Simulation summary

Q: What does HSE06+D3(BJ) give for a Se vacancy with added F near the interface of h-BN on monolayer WSe2 (1.6 Å inside the WSe2 monolayer, measured from interface 1) (remark: one site in one model; includes a wider rearrangement of the stack; not checked against measurements)?
A: The binding energy (positive if bound) relative to interstitial F 0.1 Å into the monolayer WSe2 (Fermi level at the VBM of monolayer WSe2) is 3.27 eV, the binding energy (positive if bound) relative to interstitial F 0.1 Å into the monolayer WSe2 (Fermi level at mid-gap of monolayer WSe2) is 1.64 eV and the binding energy (positive if bound) relative to interstitial F 0.1 Å into the monolayer WSe2 (Fermi level at the CBM of monolayer WSe2) is 0.45 eV.